Simulation summary

PbGe3Se4 in Pm by optB88-vdW (remark: doubtful) → electron effective mass m* 0.65 mₑ
SnSiO4 in I-4 by PBEsol → electron effective mass m* 0.63 mₑ
CaZnAsI in Pmm2 by WC → electron effective mass m* 0.19 mₑ
orthorhombic silicon(IV) sulfide, +2.4% biaxial (001) strain at constant perpendicular cell length by PBE+D3(BJ) → electron effective mass m* 0.93 mₑ
NaLiS2 in P3m1 by PBE+D3(BJ) (remark: doubtful: the differences between the cells may be largely numerical noise or rounding) → electron effective mass m* 0.52 mₑ
In2Al3N5 in R-3m, ε_biax = +1.2% in the (0001) plane by PBE (remark: doubtful) → electron effective mass m* 0.19 mₑ
ZnPtF6 in R-3, [11-20] axis strained uniaxially by -0.5% by PBEsol (remark: doubtful) → electron effective mass m* 2.74 mₑ
HfSiC2 in R3m, using the TiSiC2 cell parameters by PBE (remark: doubtful) → electron effective mass m* 0.47 mₑ
La2ScAlO6 in I4/m, -2% uniaxial strain along [100] by PBEsol → electron effective mass m* 0.66 mₑ
SnGeSi2O8 in C2, ε_biax = -2.4% in the (100) plane by LDA → electron effective mass m* 0.51 mₑ
Mg5ZnO6 in Cmmm, under an applied pressure of 4 GPa by PBEsol → electron effective mass m* 0.33 mₑ
aktashite (Cu6Hg3As4S12), [0001] axis strained uniaxially by +0.5% by PBE (remark: doubtful: the gap is so narrow that the bands may be inverted) → electron effective mass m* 0.08 mₑ